HSE06 ΔSCF on r²SCAN geometries run on bixbyite In2O3 (space group Ia-3, #206), Br-for-O substitution, charge +1, atom: In with 5 O at 2.06 to 2.22 Å and 1 Br at 2.57 Å, 2.6 Å from the defect (remark: such values missed their lab check, which had only other elements) finished: core-level In 3d binding-energy shift (relative to the same site in the perfect crystal) = 0.75 eV, core-level In 3d binding-energy shift (relative to the mean over In's sites in the perfect crystal) = 0.70 eV
B2GP-PLYP-D3(BJ)//ωB97X-D3(BJ) run on gas-phase ion-pair formation e⁻ + NiCp(allyl) → Ni(allyl)⁺ + Cp⁻ + e⁻ (remark: not checked against measurements) finished: thermochemical threshold energy at 0 K = 8.78 eV
CCSD(T)//ωB97X-D3(BJ) run on RuF(NH2) + F⁺ + 2e⁻ channel in the electron ionization of gas-phase RuF2(NH2) (remark: not checked against measurements; a ground state's spin is unsure) finished: thermochemical threshold energy at 0 K = 21.22 eV
RPBE ΔSCF on r²SCAN+rVV10 geometries run on pristine Mo(110), F atom (bonded to W, and to 2 Mo of the surface; one of 2 alike) of intact adsorbed WF6, coverage 0.89 per nm² (remark: its lab check passed, but had no case like this; partly dissociated, with a bond stretched by over 18%; at best metastable, as a reacted form is lower) finished: core-level F 1s binding energy (from the Fermi level, calibrated to one measured line) = 684.12 eV
harmonic transition-state theory on r²SCAN+rVV10//rev-vdW-DF2 run on reaction Mo(Cp)* + H* → Mo* + CpH* on Mo/Si-terminated tetragonal MoSi2(110) (remark: the same calculation in rev-vdW-DF2 missed its lab check on barriers; the saddle has no imaginary mode on a rigid slab; the saddle is only one stage's, and another may be higher; DFT didn't follow the whole path) finished: log10 of the forward rate constant in s⁻¹ (200 °C, per site at unit coverages) = -15.0, log10 of the forward rate constant in s⁻¹ (300 °C, per site at unit coverages) = -10.3, log10 of the forward rate constant in s⁻¹ (400 °C, per site at unit coverages) = -7.1, log10 of the backward rate constant in s⁻¹ (300 °C, per site at unit coverages) = 5.5
r²SCAN+rVV10 run on amorphous Si3N4 with 4.3 NH2 and 4.3 NH per nm², carrying the product of Mo(C6H6)2 → Mo(C6H6)* + C6H6, reaction Mo(C6H6)* + H2 → MoH(C6H6·H)*, 1.16 nm² cell (remark: not checked against measurements; its edge-sharing tetrahedra may be unusually reactive; its electronic state is in doubt; one patch of a glass that a learned potential made; the precursor's own reaction is doubtful; the slab has a lower form) finished: reaction energy (from the separated reactants to the adsorbed products, with the surface annealed) = 0.05 eV
ωB97M-V/SMD//B3LYP-D4 run on second transition state in the aqueous cleavage of the Si-Si bond of Si(SiH3)2(OH)-SiH3 (a cluster model of silicon) by water, 4 further explicit waters, in pure water, associative path; at this point: H transfer finished: Si-Si Wiberg bond order (bond to the leaving group) = 0.73, intrinsic atomic orbital charge on the central Si = 0.77 e, intrinsic atomic orbital charge on the leaving Si = 0.11 e
HSE06 ΔSCF on r²SCAN geometries run on HfZrO4 (space group Pc), F on O's site next to interstitial H, polar orthorhombic phase, Hf and Zr in alternate (001) planes, charge 0, on the O site with 2 Zr at 2.04 to 2.16 Å and 1 Hf at 2.13 Å, atom: O with 2 Zr at 2.14 to 2.15 Å and 2 Hf at 2.16 to 2.27 Å, 4.3 Å from the defect (remark: such values missed their lab check) finished: core-level O 1s binding-energy shift (relative to the same site in the perfect crystal) = 0.24 eV, core-level O 1s binding-energy shift (relative to the mean over O's sites in the perfect crystal) = 0.48 eV
rev-vdW-DF2//r²SCAN+rVV10 run on HF adsorbed on clean Si(100)-p(2×2) with tilted dimers, 0.8 molecules nm⁻², removal of one surface atom as SiF(g), 1.18 nm² cell (remark: not checked against measurements; an upper bound) finished: removal energy (at the easiest site found, with any ligands taken from the surface) = 5.61 eV
r²SCAN + T-matrix and Boltzmann transport run on cubic BAs (space group F-43m, #216), H-for-As substitution, neutral, H relaxed off the site (remark: this method missed its lab check) finished: threshold defect concentration (lowering the lattice thermal conductivity at 300 K by 10%) = 3.1e+17 cm⁻³, threshold defect concentration (lowering the lattice thermal conductivity at 300 K by 50%) = 3.1e+18 cm⁻³
HSE06 on r²SCAN geometries run on amorphous GaZnO_x (Ga/Zn = 1/5), O atom (neighbours Ga at 1.85 Å (which has 3 O), Ga at 1.93 Å (5 O), Zn at 2.10 Å (4 O), Zn at 2.20 Å (4 O); 2.34 Å from the defect) at an O vacancy holding one H (charge 0; as H on metal; the missing O was bonded to 1 Ga and 3 Zn; nearest metals Ga at 1.7 Å, Zn at 2.1 Å, Zn at 2.1 Å, Zn at 2.5 Å and Ga at 3.2 Å) (remark: a learned potential made the glass; this form is never the stable one in HSE06) finished: net s spin on the atom (in its PAW sphere) = 0.007 electrons, net p spin on the atom (in its PAW sphere) = 0.064 electrons
PBEsol run on V_Si on Si-terminated B20-RhSi(110), ideal cut, lowest-energy termination (remark: not checked against measurements) finished: effective formation energy (against the bulk, stoichiometric crystal at 300 °C) = 0.67 eV
scalar-relativistic r²SCAN run on F–Cu pair (neutral atoms, isolated), lowest electronic state found, positive if the Cu end is positive finished: dipole moment (0.15 Å apart) = -1.83 D, dipole moment (0.2 Å apart) = -1.01 D, dipole moment (0.25 Å apart) = -0.23 D, dipole moment (0.3 Å apart) = 0.92 D, dipole moment (0.35 Å apart) = 0.44 D, dipole moment (0.4 Å apart) = -0.24 D
r²SCAN+rVV10//rev-vdW-DF2 run on TiN(100) slab with N/Ti termination and a CH adsorbate layer, 1.07 nm² cell (remark: not checked against measurements) finished: mean formation energy per adsorbate (0.9 per nm², against CH4(g) and H2(g)) = 2.51 eV, mean formation energy per adsorbate (3.7 per nm², against CH4(g) and H2(g)) = 2.48 eV, mean formation energy per adsorbate (5.6 per nm², against CH4(g) and H2(g)) = 2.48 eV, mean formation energy per adsorbate (7.5 per nm², against CH4(g) and H2(g)) = 2.49 eV, mean formation energy per adsorbate (9.3 per nm², against CH4(g) and H2(g)) = 2.53 eV, mean formation energy per adsorbate (11.2 per nm², against CH4(g) and H2(g)) = 2.56 eV
rev-vdW-DF2//r²SCAN+rVV10 run on bare C54-TiSi2(001), reaction MoCl5 → MoCl4* + Cl* at a full inhibitor layer of butanal (bound by butanal → C4H7O* + H*; 3.8 per nm²), less one molecule per cell,, 1.57 nm² cell (remark: not checked against measurements; other bonds change too; the inhibitors move aside, over an unknown barrier; the slab has a lower form) finished: reaction energy (from the separated reactants to the adsorbed products) = -3.72 eV
r²SCAN with semicore states run on amorphous InGaO_x (In/Ga = 3/1), O atom (bonded to 3 In and 1 Ga at 1.87 to 2.56 Å), defect-free, quenched sample 2 (remark: such values missed their lab check; a learned potential made the glass) finished: quadrupole coupling C_Q of ¹⁷O = 3.27 MHz
RPBE on rescaled rev-vdW-DF2 geometries run on substitutional I at a top-layer Si site of the Si-terminated IrSi(011) surface, axes b < a < c (remark: the same calculation in rev-vdW-DF2 missed its lab check on pure metals) finished: substitution energy (I taken from gaseous HI minus ½ H2, Si returned to solid Si) = 0.68 eV
r²SCAN-D4//ωB97X-D3(BJ) run on process e⁻ + ZnCl(NiPr2) → ZnCl⁻ + NiPr2 (DEA, gas phase) (remark: not checked against measurements) finished: thermochemical threshold energy at 0 K = 0.79 eV
PBEsol with a finer k-mesh on r²SCAN+rVV10 geometries run on short-circuited TiN(111)/Hf0.5Zr0.5O2(001)/TiN(111) capacitor with a polar Pca2_1 film and Ti-terminated electrodes, 8 cation planes thick, ordered alloy, rock-salt TiN strained to fit the film, abrupt single-domain model, polarization counted from cubic fluorite, polarized from bottom to top, with one O vacancy between cation planes 7 and 8 from the bottom, on a site that is fourfold in the bulk, one per 79 Å², neutral cell (remark: not checked against measurements; the film became distorted at an interface) finished: vacancy formation energy (relative to O2 at 0 K, uncorrected) = 5.48 eV
PBEsol + Landauer transport run on Sc substituting for Al at the Σ11 (113)[1-10] symmetric tilt grain boundary in L12 Al3Sc, 1.81 solute atoms per nm² (remark: the same calculation in r2SCAN missed its lab check on pure metals' clean boundaries; may not be converged) finished: specific resistance added to the clean boundary's = -0.090 fΩ m², specific resistance = 1.63 fΩ m², mean electron reflection probability = 48.4 %, Landauer conductance per area = 0.2968 ×10¹⁵ S/m²
CCSD(T)//ωB97X-D3(BJ) run on gas-phase dissociative electron attachment e⁻ + ZnH(NEtMe) → ZnH + NEtMe⁻ (remark: not checked against measurements) finished: thermochemical threshold energy at 0 K = 2.64 eV
HSE06 run on 4H-SiC, Mo-for-Si substitution, on the 2a site with 4 C neighbours at a mean 1.88 Å finished: zero phonon line (electron capture at charge +1) = 1.95 eV, relaxation energy (electron capture at charge +1) = 0.34 eV, mean phonon energy (electron capture at charge +1) = 96 meV, lower bound on the Huang Rhys factor (electron capture at charge +1) = 3.6, classical barrier to nonradiative capture (electron capture at charge +1) = 1.88 eV, emission peak if radiative (electron capture at charge +1) = 1.61 eV
PBEsol on r²SCAN+rVV10 geometries run on rutile TiO2 supercell (8 formula units) containing 1 oxygen vacancy and 2 Al substituting for Ti, lowest arrangement found, (101) film clamped to the lattice of SnO2, space group P1, the ideal rutile cell's axes (remark: this method missed its lab check) finished: optical permittivity along a = 5.07, optical permittivity along b = 5.13, optical permittivity along c = 6.29
optB88-vdW//rev-vdW-DF2 run on reaction Ti(N(CH3)2)2* + H* → Ti(N(CH3)2)* + HN(CH3)2* on Si/Ti-terminated Ti5Si3(0001) (remark: the same calculation in rev-vdW-DF2 missed its lab check; the program warned about an electronic state; the saddle is only one stage's, and another may be higher; DFT didn't follow the whole path) finished: activation barrier from the separately adsorbed reactants = 2.15 eV
RPBE run on orthorhombic Ni2Si (space group Pnma, #62) (remark: not checked against measurements) finished: ballistic conductance per area (across the (111) plane) = 0.633 ×10¹⁵ S/m², ballistic conductance per area (mean over all planes) = 0.624 ×10¹⁵ S/m²
r²SCAN with HSE06 band edges run on ZnInGaO4 (space group R3m), Pt on Ga's site (remark: not converged with the cell's size; spin-orbit coupling matters here, and is left out; less sure for a partly filled d or f shell; the host's gap may be too narrow) finished: transition level above valence band (+2/+1) = 0.42 eV, transition level below conduction band (+2/+1) = 2.61 eV
LDA run on polar orthorhombic ZrO2 (space group 29) with cation-site Mg at 3.12% and compensating O vacancies on 1.56% of the O sublattice, clamped to the polar phase's (111) plane at -2% biaxial strain, in its own lowest orientation, one quasi-random Zr31MgO63 cell (remark: not checked against measurements) finished: calculated band gap (counting any defect levels) = 3.58 eV
harmonic transition-state theory on rev-vdW-DF2 run on elementary step CH2NC(CH3)NC* + O* → CHNC(CH3)NC* + OH* on Ir(111) (remark: this method missed its lab check on barriers) finished: log10 of the forward rate constant in s⁻¹ (200 °C, per site at unit coverages) = 3.6, log10 of the forward rate constant in s⁻¹ (300 °C, per site at unit coverages) = 5.2, log10 of the forward rate constant in s⁻¹ (400 °C, per site at unit coverages) = 6.4, log10 of the backward rate constant in s⁻¹ (300 °C, per site at unit coverages) = 5.6
PBE0-D3(BJ)//ωB97X-D3(BJ) run on (AlH3)2(g) → 2 AlH3(g) (remark: not checked against measurements) finished: bond dissociation energy at 0 K = 1.54 eV
r²SCAN-D4//ωB97X-D3(BJ) run on gas-phase dissociation SiMe3(Me-amd) → SiMe3 + Me-amd, Me-amd: N,N'-dimethylacetamidinato (remark: not checked against measurements) finished: bond dissociation energy at 0 K = 3.74 eV
r²SCAN+rVV10 run on bare Rh(111) surface, reaction Co(C5H5)(CO)* → Co(C5H5)* + CO* (further dissociation; following CoCp(CO)2 → Co(C5H5)(CO)* + CO*; the grafted Co is bonded to three Rh of the surface), 0.99 nm² cell (remark: not checked against measurements; r2SCAN+rVV10's magnetism here may be an artefact) finished: reaction energy = -0.03 eV, reaction energy (to the product, at the best site found) = -0.22 eV
TASK run on interstitial H near the interface of amorphous Al2O3 on amorphous InGaZnO4, 6.5 Å into the amorphous InGaZnO4 from interface 2, bonded to 1 O at charge +1, bonded to 2 Zn at charge -1 (remark: one site in one model; shallow levels aren't counted) finished: stable charge across the gap of amorphous InGaZnO4 = 1 e